Relaxed structures from a DFT study of Cu(iPr-amd) adsorbed on Al-terminated θ-CuAl2(001) precovered with 16.4 H per nm²

They can include metastable forms and reference structures, such as a clean host or a free molecule. Learned potentials proposed many of the starting structures, and made any amorphous part.

A slab (Al80C8Cu31H47N2), relaxed in rev-vdW-DF2 with the first 60 atoms held:
168
Lattice="13.5152 0 0 0 13.5152 0 0 0 25" pbc="T T F"
Al 2.275 0.068 6
Al 5.474 0.428 6
Al 13.447 2.275 6
Al 3.131 2.635 6
Al 7.681 2.771 6
Al 10.88 3.131 6
Al 5.338 4.978 6
Al 8.537 5.338 6
Al 13.087 5.474 6
Al 2.771 5.834 6
Al 10.744 7.681 6
Al 0.428 8.041 6
Al 4.978 8.177 6
Al 8.177 8.537 6
Al 2.635 10.384 6
Al 5.834 10.744 6
Al 10.384 10.88 6
Al 0.068 11.24 6
Al 8.041 13.087 6
Al 11.24 13.447 6
Cu 0 0 7.218
Cu 9.461 1.352 7.218
Cu 5.406 2.703 7.218
Cu 1.352 4.055 7.218
Cu 10.812 5.406 7.218
Cu 6.758 6.758 7.218
Cu 2.703 8.109 7.218
Cu 12.164 9.461 7.218
Cu 8.109 10.812 7.218
Cu 4.055 12.164 7.218
Al 3.987 0.924 8.435
Al 7.186 1.284 8.435
Al 11.736 1.419 8.435
Al 1.419 1.779 8.435
Al 9.393 3.627 8.435
Al 12.591 3.987 8.435
Al 3.627 4.122 8.435
Al 6.826 4.482 8.435
Al 1.284 6.33 8.435
Al 4.482 6.69 8.435
Al 9.033 6.826 8.435
Al 12.232 7.186 8.435
Al 6.69 9.033 8.435
Al 9.889 9.393 8.435
Al 0.924 9.529 8.435
Al 4.122 9.889 8.435
Al 12.096 11.736 8.435
Al 1.779 12.096 8.435
Al 6.33 12.232 8.435
Al 9.529 12.591 8.435
Cu 0 0 9.653
Cu 9.461 1.352 9.653
Cu 5.406 2.703 9.653
Cu 1.352 4.055 9.653
Cu 10.812 5.406 9.653
Cu 6.758 6.758 9.653
Cu 2.703 8.109 9.653
Cu 12.164 9.461 9.653
Cu 8.109 10.812 9.653
Cu 4.055 12.164 9.653
Al 3.115 2.575 10.822
Al 7.736 2.819 10.808
Al 5.233 5.021 10.782
Al 8.573 5.417 10.815
Al 10.72 7.713 10.796
Al 4.963 8.203 10.822
Al 8.141 8.562 10.825
Al 5.417 0.442 10.864
Al 13.469 2.262 10.883
Al 13.097 5.472 10.891
Al 2.677 5.862 10.89
Al 0.447 8.081 10.878
Al 2.653 10.344 10.899
Al 5.867 10.777 10.864
Al 10.373 10.854 10.851
Al 0.049 11.261 10.866
Al 8.032 13.065 10.886
Al 2.256 13.496 10.877
Al 11.262 13.453 10.867
Al 10.835 3.138 10.96
Cu 6.758 6.791 12.05
Cu 0.035 0.003 12.144
Cu 9.478 1.287 12.118
Cu 5.45 2.757 12.104
Cu 1.341 4.046 12.139
Cu 10.865 5.424 12.098
Cu 12.197 9.516 12.121
Cu 4.04 12.044 12.125
Cu 2.687 8.082 12.168
Cu 8.121 10.813 12.159
Al 7.124 1.281 13.042
Al 6.989 4.566 12.954
Al 3.581 4.044 13.106
Al 12.158 7.285 13.078
H 4.664 13.146 13.076
Al 4.591 6.94 13.273
Al 7.062 8.933 13.329
Al 11.676 1.075 13.387
Al 1.156 1.895 13.424
Al 12.696 4.238 13.397
H 9.848 5.402 13.405
H 9.334 8.168 13.404
Al 10.073 9.789 13.413
Al 9.254 12.658 13.442
H 2.756 1.171 13.458
Al 1.607 6.205 13.488
Al 0.833 9.209 13.489
Al 3.791 9.925 13.458
Al 12.513 11.655 13.476
Al 6.199 11.852 13.464
Al 1.937 12.444 13.472
H 5.424 9.384 13.567
H 1.321 10.84 13.568
H 10.811 11.962 13.585
H 12.188 2.647 13.732
H 4.146 5.389 13.901
H 0.022 6.743 13.854
H 6.76 13.416 13.896
Al 4.287 1.631 13.989
H 8.241 4.056 13.966
Al 9.161 2.615 14.129
Al 9.547 6.807 14.354
H 11.244 7.259 14.494
H 7.656 1.896 14.594
H 3.538 3.138 14.578
Cu 6.832 6.76 14.583
H 5.182 7.289 14.806
H 11.459 0.472 14.861
H 12.677 4.783 14.906
H 7.387 8.381 14.897
H 0.818 2.047 14.98
H 2.107 6.018 15.001
H 0.63 8.761 15.013
H 3.315 10.038 14.981
H 10.152 9.996 15.001
H 5.948 11.347 14.962
H 12.923 11.456 15.007
H 2.192 12.858 14.99
H 8.82 12.915 14.963
H 4.836 0.964 15.323
H 10.015 2.946 15.433
H 5.875 3.743 15.389
H 4.364 5.732 16.118
N 9.439 6.738 16.214
H 10.819 8.26 16.175
N 7.27 5.901 16.316
H 7.122 3.158 16.522
C 6.162 3.692 16.455
H 12.066 6.097 16.576
C 8.452 6.079 16.879
C 10.476 7.548 16.942
H 5.397 3.098 16.974
C 6.253 5.097 17.037
C 4.886 5.779 17.082
H 4.973 6.834 17.375
C 11.73 6.778 17.371
H 12.541 7.498 17.562
H 8.995 8.967 17.662
H 4.256 5.263 17.821
C 9.877 8.429 18.04
H 6.573 4.999 18.082
H 8.599 4.418 18.23
C 8.757 5.507 18.247
H 11.595 6.189 18.289
H 10.625 9.177 18.34
H 9.796 5.68 18.521
H 9.591 7.869 18.94
H 8.111 5.931 19.029

A slab (Al80C8Cu31H47N2), relaxed in rev-vdW-DF2 with the first 60 atoms held:
168
Lattice="13.5152 0 0 0 13.5152 0 0 0 25" pbc="T T F"
Al 2.275 0.068 6
Al 5.474 0.428 6
Al 13.447 2.275 6
Al 3.131 2.635 6
Al 7.681 2.771 6
Al 10.88 3.131 6
Al 5.338 4.978 6
Al 8.537 5.338 6
Al 13.087 5.474 6
Al 2.771 5.834 6
Al 10.744 7.681 6
Al 0.428 8.041 6
Al 4.978 8.177 6
Al 8.177 8.537 6
Al 2.635 10.384 6
Al 5.834 10.744 6
Al 10.384 10.88 6
Al 0.068 11.24 6
Al 8.041 13.087 6
Al 11.24 13.447 6
Cu 0 0 7.218
Cu 9.461 1.352 7.218
Cu 5.406 2.703 7.218
Cu 1.352 4.055 7.218
Cu 10.812 5.406 7.218
Cu 6.758 6.758 7.218
Cu 2.703 8.109 7.218
Cu 12.164 9.461 7.218
Cu 8.109 10.812 7.218
Cu 4.055 12.164 7.218
Al 3.987 0.924 8.435
Al 7.186 1.284 8.435
Al 11.736 1.419 8.435
Al 1.419 1.779 8.435
Al 9.393 3.627 8.435
Al 12.591 3.987 8.435
Al 3.627 4.122 8.435
Al 6.826 4.482 8.435
Al 1.284 6.33 8.435
Al 4.482 6.69 8.435
Al 9.033 6.826 8.435
Al 12.232 7.186 8.435
Al 6.69 9.033 8.435
Al 9.889 9.393 8.435
Al 0.924 9.529 8.435
Al 4.122 9.889 8.435
Al 12.096 11.736 8.435
Al 1.779 12.096 8.435
Al 6.33 12.232 8.435
Al 9.529 12.591 8.435
Cu 0 0 9.653
Cu 9.461 1.352 9.653
Cu 5.406 2.703 9.653
Cu 1.352 4.055 9.653
Cu 10.812 5.406 9.653
Cu 6.758 6.758 9.653
Cu 2.703 8.109 9.653
Cu 12.164 9.461 9.653
Cu 8.109 10.812 9.653
Cu 4.055 12.164 9.653
Al 3.111 2.568 10.811
Al 7.737 2.82 10.803
Al 5.23 5.022 10.779
Al 8.575 5.422 10.817
Al 10.715 7.717 10.794
Al 4.961 8.186 10.829
Al 8.137 8.561 10.828
Al 10.375 10.858 10.846
Al 5.422 0.44 10.861
Al 13.465 2.262 10.881
Al 13.097 5.472 10.887
Al 2.672 5.865 10.888
Al 0.455 8.084 10.874
Al 2.657 10.34 10.903
Al 5.864 10.763 10.866
Al 0.053 11.264 10.863
Al 8.034 13.064 10.89
Al 2.255 13.49 10.877
Al 11.261 13.458 10.87
Al 10.833 3.14 10.962
Cu 0.036 0.006 12.145
Cu 9.474 1.293 12.126
Cu 5.454 2.754 12.1
Cu 1.337 4.048 12.133
Cu 10.867 5.427 12.1
Cu 6.759 6.789 12.058
Cu 12.206 9.524 12.114
Cu 4.045 12.042 12.126
Cu 2.701 8.081 12.176
Cu 8.122 10.813 12.161
Al 6.998 4.558 12.942
Al 12.205 7.281 13.039
Al 7.123 1.287 13.05
Al 3.584 4.044 13.071
H 4.666 13.139 13.087
Al 4.625 6.984 13.324
Al 7.075 8.933 13.34
Al 11.677 1.08 13.389
Al 1.162 1.9 13.419
Al 12.704 4.242 13.403
H 9.868 5.404 13.426
H 9.36 8.17 13.404
Al 10.085 9.798 13.405
Al 9.256 12.659 13.444
H 2.758 1.162 13.451
Al 1.638 6.202 13.505
Al 0.846 9.214 13.485
Al 3.802 9.934 13.462
Al 12.519 11.657 13.478
Al 6.206 11.862 13.458
Al 1.941 12.45 13.473
H 5.413 9.314 13.598
H 1.316 10.849 13.571
H 10.816 11.969 13.577
H 12.187 2.653 13.73
H 4.077 5.427 13.843
H 0.044 6.727 13.845
H 6.757 13.423 13.909
Al 4.283 1.642 13.985
H 8.242 4.06 13.966
Al 9.156 2.618 14.146
Al 9.633 6.828 14.36
H 3.504 3.138 14.539
H 11.316 7.273 14.467
H 7.641 1.914 14.616
Cu 6.901 6.75 14.599
H 11.46 0.477 14.863
H 12.664 4.791 14.91
H 5.215 7.178 14.891
H 7.411 8.387 14.907
H 5.945 11.329 14.945
H 0.824 2.052 14.976
H 2.112 6.02 15.028
H 0.632 8.762 15.006
H 3.314 10.048 14.982
H 10.162 10.014 14.99
H 12.918 11.462 15.013
H 2.196 12.861 14.993
H 8.821 12.913 14.966
H 4.833 1 15.331
H 10.019 2.955 15.441
H 5.125 4.685 15.419
H 6.366 3.43 15.762
H 10.98 8.313 16.106
C 5.675 4.159 16.213
N 9.565 6.828 16.223
N 7.442 5.894 16.313
H 12.188 6.189 16.628
H 4.939 3.6 16.809
C 8.593 6.17 16.903
C 10.607 7.66 16.911
H 4.885 6.699 17.012
C 6.419 5.154 17.087
C 11.836 6.888 17.401
H 9.161 9.173 17.491
H 12.648 7.603 17.603
C 5.453 6.132 17.763
H 6.92 4.563 17.868
C 10.01 8.631 17.933
H 10.775 9.372 18.207
H 8.909 4.602 18.321
C 8.864 5.703 18.315
H 11.664 6.314 18.322
H 4.736 5.583 18.391
H 5.99 6.853 18.397
H 9.821 6.066 18.683
H 9.673 8.146 18.859
H 8.075 6.013 19.012

A slab (Al80C8Cu31H47N2), relaxed in rev-vdW-DF2 with the first 60 atoms held:
168
Lattice="13.5152 0 0 0 13.5152 0 0 0 25" pbc="T T F"
Al 2.275 0.068 6
Al 5.474 0.428 6
Al 13.447 2.275 6
Al 3.131 2.635 6
Al 7.681 2.771 6
Al 10.88 3.131 6
Al 5.338 4.978 6
Al 8.537 5.338 6
Al 13.087 5.474 6
Al 2.771 5.834 6
Al 10.744 7.681 6
Al 0.428 8.041 6
Al 4.978 8.177 6
Al 8.177 8.537 6
Al 2.635 10.384 6
Al 5.834 10.744 6
Al 10.384 10.88 6
Al 0.068 11.24 6
Al 8.041 13.087 6
Al 11.24 13.447 6
Cu 0 0 7.218
Cu 9.461 1.352 7.218
Cu 5.406 2.703 7.218
Cu 1.352 4.055 7.218
Cu 10.812 5.406 7.218
Cu 6.758 6.758 7.218
Cu 2.703 8.109 7.218
Cu 12.164 9.461 7.218
Cu 8.109 10.812 7.218
Cu 4.055 12.164 7.218
Al 3.987 0.924 8.435
Al 7.186 1.284 8.435
Al 11.736 1.419 8.435
Al 1.419 1.779 8.435
Al 9.393 3.627 8.435
Al 12.591 3.987 8.435
Al 3.627 4.122 8.435
Al 6.826 4.482 8.435
Al 1.284 6.33 8.435
Al 4.482 6.69 8.435
Al 9.033 6.826 8.435
Al 12.232 7.186 8.435
Al 6.69 9.033 8.435
Al 9.889 9.393 8.435
Al 0.924 9.529 8.435
Al 4.122 9.889 8.435
Al 12.096 11.736 8.435
Al 1.779 12.096 8.435
Al 6.33 12.232 8.435
Al 9.529 12.591 8.435
Cu 0 0 9.653
Cu 9.461 1.352 9.653
Cu 5.406 2.703 9.653
Cu 1.352 4.055 9.653
Cu 10.812 5.406 9.653
Cu 6.758 6.758 9.653
Cu 2.703 8.109 9.653
Cu 12.164 9.461 9.653
Cu 8.109 10.812 9.653
Cu 4.055 12.164 9.653
Al 3.122 2.547 10.805
Al 7.723 2.804 10.814
Al 5.229 5.014 10.778
Al 8.553 5.398 10.801
Al 13.143 5.598 10.751
Al 10.711 7.706 10.789
Al 4.95 8.174 10.833
Al 8.152 8.539 10.828
Al 5.837 10.734 10.842
Al 10.399 10.953 10.805
Al 5.47 0.426 10.875
Al 13.502 2.228 10.863
Al 10.877 3.133 10.853
Al 2.69 5.862 10.889
Al 0.472 8.133 10.899
Al 2.646 10.338 10.901
Al 0.062 11.265 10.874
Al 8.059 13.05 10.9
Al 2.247 13.483 10.892
Al 11.286 13.492 10.879
Cu 9.523 1.406 12.124
Cu 5.469 2.728 12.108
Cu 1.377 4.033 12.106
Cu 10.831 5.414 12.084
Cu 6.741 6.774 12.056
Cu 12.227 9.504 12.113
Cu 8.079 10.768 12.134
Cu 4.024 12.035 12.125
Cu 0.024 0.001 12.18
Cu 2.686 8.071 12.192
H 8.817 0.042 12.704
Al 12.59 3.906 12.852
Al 6.974 4.551 12.931
Al 12.242 7.206 13.012
H 4.713 13.178 13
Al 7.174 1.294 13.103
Al 3.603 4.034 13.067
Al 10.047 9.516 13.089
Al 4.595 6.94 13.313
Al 6.987 8.915 13.312
Al 11.672 1.109 13.439
Al 1.216 1.881 13.431
H 9.861 5.282 13.433
Al 12.419 11.633 13.444
Al 6.182 11.874 13.422
H 2.796 1.131 13.456
Al 1.584 6.161 13.49
Al 0.845 9.203 13.504
Al 3.774 9.94 13.474
H 10.806 12.331 13.492
Al 1.916 12.421 13.477
H 9.26 8.132 13.611
H 5.363 9.318 13.621
H 1.241 10.846 13.652
H 4.077 5.395 13.886
H 13.485 6.557 13.924
H 6.805 13.4 13.91
Al 4.309 1.635 13.992
H 12.203 2.746 13.992
H 8.144 4.063 14.024
Al 9.255 11.882 13.982
Al 9.23 2.737 14.14
Al 9.629 6.693 14.361
H 11.305 7.155 14.44
H 3.522 3.122 14.54
H 7.79 1.869 14.642
Cu 6.874 6.746 14.596
H 10.005 10.342 14.596
H 5.184 7.169 14.875
H 7.334 8.422 14.889
H 5.9 11.335 14.908
H 11.382 0.675 14.96
H 0.897 2.066 14.987
H 2.068 5.962 15.011
H 0.587 8.689 15.001
H 3.269 10.038 14.992
H 12.715 11.43 15.005
H 2.165 12.857 14.993
H 4.866 0.985 15.334
H 8.748 12.585 15.314
H 10.017 3.207 15.449
H 5.23 4.568 15.412
H 6.5 3.391 15.89
H 10.839 8.438 15.938
N 9.519 6.884 16.21
C 5.754 4.109 16.264
N 7.41 5.943 16.344
H 12.185 6.496 16.678
H 5.008 3.551 16.848
C 10.489 7.853 16.807
C 8.542 6.277 16.934
H 4.777 6.622 16.925
C 6.403 5.184 17.12
H 8.928 9.306 17.232
C 11.755 7.217 17.389
H 12.507 8 17.567
C 5.358 6.131 17.718
C 9.82 8.884 17.72
H 6.91 4.661 17.945
H 10.524 9.708 17.908
H 11.583 6.693 18.34
H 5.83 6.917 18.327
H 4.66 5.569 18.355
C 8.797 5.935 18.384
H 8.905 4.843 18.477
H 9.72 6.382 18.745
H 9.521 8.477 18.695
H 7.97 6.249 19.034

A slab (Al80C8Cu31H47N2), relaxed in rev-vdW-DF2 with the first 60 atoms held:
168
Lattice="13.5152 0 0 0 13.5152 0 0 0 25" pbc="T T F"
Al 2.275 0.068 6
Al 5.474 0.428 6
Al 13.447 2.275 6
Al 3.131 2.635 6
Al 7.681 2.771 6
Al 10.88 3.131 6
Al 5.338 4.978 6
Al 8.537 5.338 6
Al 13.087 5.474 6
Al 2.771 5.834 6
Al 10.744 7.681 6
Al 0.428 8.041 6
Al 4.978 8.177 6
Al 8.177 8.537 6
Al 2.635 10.384 6
Al 5.834 10.744 6
Al 10.384 10.88 6
Al 0.068 11.24 6
Al 8.041 13.087 6
Al 11.24 13.447 6
Cu 0 0 7.218
Cu 9.461 1.352 7.218
Cu 5.406 2.703 7.218
Cu 1.352 4.055 7.218
Cu 10.812 5.406 7.218
Cu 6.758 6.758 7.218
Cu 2.703 8.109 7.218
Cu 12.164 9.461 7.218
Cu 8.109 10.812 7.218
Cu 4.055 12.164 7.218
Al 3.987 0.924 8.435
Al 7.186 1.284 8.435
Al 11.736 1.419 8.435
Al 1.419 1.779 8.435
Al 9.393 3.627 8.435
Al 12.591 3.987 8.435
Al 3.627 4.122 8.435
Al 6.826 4.482 8.435
Al 1.284 6.33 8.435
Al 4.482 6.69 8.435
Al 9.033 6.826 8.435
Al 12.232 7.186 8.435
Al 6.69 9.033 8.435
Al 9.889 9.393 8.435
Al 0.924 9.529 8.435
Al 4.122 9.889 8.435
Al 12.096 11.736 8.435
Al 1.779 12.096 8.435
Al 6.33 12.232 8.435
Al 9.529 12.591 8.435
Cu 0 0 9.653
Cu 9.461 1.352 9.653
Cu 5.406 2.703 9.653
Cu 1.352 4.055 9.653
Cu 10.812 5.406 9.653
Cu 6.758 6.758 9.653
Cu 2.703 8.109 9.653
Cu 12.164 9.461 9.653
Cu 8.109 10.812 9.653
Cu 4.055 12.164 9.653
Al 5.24 5.025 10.718
Al 13.185 5.619 10.731
Al 10.672 7.703 10.73
Al 5.505 0.425 10.796
Al 0.005 2.269 10.829
Al 3.104 2.545 10.802
Al 7.757 2.787 10.791
Al 8.563 5.379 10.806
Al 8.153 8.512 10.818
Al 2.57 10.403 10.835
Al 10.351 10.902 10.818
Al 11.243 13.417 10.829
Al 2.256 0.01 10.866
Al 10.866 3.094 10.863
Al 2.757 5.868 10.885
Al 4.994 8.2 10.871
Al 5.848 10.769 10.88
Al 0.022 11.241 10.852
Al 8.053 13.06 10.895
Al 0.495 8.235 10.981
Cu 10.884 5.393 12.028
Cu 9.538 1.252 12.115
Cu 5.428 2.637 12.092
Cu 1.36 4.083 12.102
Cu 6.757 6.748 12.124
Cu 2.735 8.107 12.125
Cu 12.067 9.436 12.12
Cu 8.088 10.797 12.136
Cu 4.072 12.163 12.135
Cu 0.007 13.5 12.06
H 12.756 10.819 12.643
Al 6.925 4.438 12.764
Al 12.572 3.848 12.909
Al 12.32 7.136 12.927
Al 3.738 4.141 12.963
Al 7.227 1.301 13.093
Al 9.788 9.276 13.054
Al 4.108 9.944 13.083
H 9.604 5.649 13.158
Al 6.854 8.961 13.193
Al 4.569 6.912 13.335
Al 1.822 12.259 13.342
Al 1.549 6.248 13.362
Al 9.356 12.553 13.363
H 4.401 13.096 13.403
Al 11.643 1.032 13.492
Al 6.313 11.923 13.486
H 13.288 0.135 13.592
H 2.55 1.33 13.647
H 1.112 10.702 13.633
H 11.03 12.149 13.686
Al 4.277 1.331 13.794
Al 9.228 2.943 13.804
H 9.703 7.839 13.942
H 6.658 0.022 13.99
H 12.317 2.57 13.965
H 8.025 4.201 13.999
H 4.339 5.318 13.973
H 0.015 6.76 14.016
H 5.434 9.415 13.989
Al 1.711 2.764 14.096
Al 8.337 6.803 14.07
Al 1.777 9.213 14.073
Al 11.728 10.703 14.217
Cu 10.734 5.25 14.392
H 3.304 3.355 14.514
H 7.884 2.049 14.568
H 7.551 8.433 14.636
H 3.239 10.011 14.6
H 10.2 10.024 14.63
H 2.109 5.896 14.839
H 4.591 7.499 14.832
H 2.065 12.743 14.847
H 10.251 3.592 14.929
H 8.82 12.723 14.87
H 11.282 0.658 15.017
H 6.022 11.438 14.987
H 4.695 1.241 15.335
H 6.242 6.047 15.359
H 1.083 8.633 15.376
H 0.932 2.532 15.462
H 12.644 10.838 15.499
H 13.116 5.273 15.665
N 8.22 6.206 15.867
H 12.461 7.812 15.882
H 6.926 3.829 16.195
N 10.501 5.959 16.203
C 6.81 6.006 16.31
C 12.773 5.14 16.705
C 9.288 6.121 16.704
H 12.409 4.108 16.819
H 6.552 8.116 16.819
C 6.551 4.607 16.877
C 12.176 7.597 16.924
H 5.468 4.454 17.003
H 5.106 7.113 17.035
C 11.688 6.153 17.056
C 6.199 7.132 17.159
H 11.391 8.312 17.215
H 0.136 5.274 17.354
H 13.063 7.776 17.55
H 7.026 4.455 17.857
H 11.42 5.98 18.109
C 9.099 6.229 18.2
H 6.407 7.037 18.233
H 8.05 6.221 18.484
H 9.537 7.169 18.568
H 9.603 5.4 18.716

A slab (Al80Cu30H30), relaxed in rev-vdW-DF2 with the first 60 atoms held:
140
Lattice="13.5152 0 0 0 13.5152 0 0 0 25" pbc="T T F"
Al 2.275 0.068 6
Al 5.474 0.428 6
Al 13.447 2.275 6
Al 3.131 2.635 6
Al 7.681 2.771 6
Al 10.88 3.131 6
Al 5.338 4.978 6
Al 8.537 5.338 6
Al 13.087 5.474 6
Al 2.771 5.834 6
Al 10.744 7.681 6
Al 0.428 8.041 6
Al 4.978 8.177 6
Al 8.177 8.537 6
Al 2.635 10.384 6
Al 5.834 10.744 6
Al 10.384 10.88 6
Al 0.068 11.24 6
Al 8.041 13.087 6
Al 11.24 13.447 6
Cu 0 0 7.218
Cu 9.461 1.352 7.218
Cu 5.406 2.703 7.218
Cu 1.352 4.055 7.218
Cu 10.812 5.406 7.218
Cu 6.758 6.758 7.218
Cu 2.703 8.109 7.218
Cu 12.164 9.461 7.218
Cu 8.109 10.812 7.218
Cu 4.055 12.164 7.218
Al 3.987 0.924 8.435
Al 7.186 1.284 8.435
Al 11.736 1.419 8.435
Al 1.419 1.779 8.435
Al 9.393 3.627 8.435
Al 12.591 3.987 8.435
Al 3.627 4.122 8.435
Al 6.826 4.482 8.435
Al 1.284 6.33 8.435
Al 4.482 6.69 8.435
Al 9.033 6.826 8.435
Al 12.232 7.186 8.435
Al 6.69 9.033 8.435
Al 9.889 9.393 8.435
Al 0.924 9.529 8.435
Al 4.122 9.889 8.435
Al 12.096 11.736 8.435
Al 1.779 12.096 8.435
Al 6.33 12.232 8.435
Al 9.529 12.591 8.435
Cu 0 0 9.653
Cu 9.461 1.352 9.653
Cu 5.406 2.703 9.653
Cu 1.352 4.055 9.653
Cu 10.812 5.406 9.653
Cu 6.758 6.758 9.653
Cu 2.703 8.109 9.653
Cu 12.164 9.461 9.653
Cu 8.109 10.812 9.653
Cu 4.055 12.164 9.653
Al 3.107 2.583 10.837
Al 7.733 2.801 10.792
Al 5.228 5.031 10.768
Al 8.57 5.393 10.78
Al 10.799 7.69 10.812
Al 8.128 8.56 10.818
Al 10.371 10.848 10.847
Al 5.395 0.442 10.876
Al 13.471 2.263 10.883
Al 13.093 5.466 10.893
Al 2.684 5.868 10.903
Al 0.452 8.086 10.903
Al 4.963 8.125 10.901
Al 2.644 10.343 10.899
Al 5.851 10.73 10.87
Al 0.045 11.263 10.866
Al 8.016 13.077 10.881
Al 2.252 13.497 10.883
Al 11.253 13.451 10.875
Al 10.84 3.138 10.954
Cu 0.032 0.016 12.146
Cu 9.46 1.315 12.123
Cu 5.399 2.744 12.092
Cu 1.319 4.062 12.144
Cu 10.864 5.435 12.082
Cu 6.811 6.771 12.096
Cu 12.214 9.513 12.136
Cu 4.04 12.038 12.118
Cu 2.717 8.077 12.181
Cu 8.097 10.843 12.154
Al 6.989 4.493 12.828
H 9.555 8.377 12.876
H 4.705 13.132 13.047
Al 7.104 1.32 13.069
Al 3.565 4.119 13.117
H 9.87 5.309 13.344
Al 11.907 7.362 13.323
Al 7.073 8.91 13.345
Al 11.664 1.118 13.382
Al 1.152 1.908 13.433
Al 12.669 4.306 13.439
Al 10.106 9.953 13.45
Al 9.246 12.708 13.441
H 2.765 1.203 13.493
Al 1.55 6.246 13.476
Al 9.023 6.918 13.509
Al 4.685 7.007 13.467
Al 0.84 9.206 13.486
Al 3.816 9.925 13.462
Al 12.533 11.677 13.479
Al 6.206 11.884 13.468
Al 1.955 12.436 13.484
H 1.28 10.858 13.56
H 10.779 11.901 13.625
H 12.18 2.691 13.707
H 5.467 9.341 13.739
H 13.433 6.768 13.799
H 4.317 5.371 13.896
H 6.77 13.446 13.911
Al 4.268 1.729 14.045
Al 9.121 2.725 14.096
H 8.096 4.164 14.052
H 10.653 7.254 14.511
H 7.632 1.98 14.609
H 3.523 3.216 14.604
H 8.011 8.115 14.579
H 11.428 0.479 14.836
H 2.131 5.993 14.947
H 0.782 2.058 14.979
H 12.675 4.825 14.953
H 4.915 7.426 14.998
H 0.643 8.746 15.003
H 10.086 9.91 15.042
H 3.277 10.12 14.955
H 5.932 11.381 14.96
H 12.912 11.494 15.018
H 2.192 12.876 14.996
H 8.809 12.938 14.963
H 4.865 1.023 15.335
H 10.054 3.065 15.333
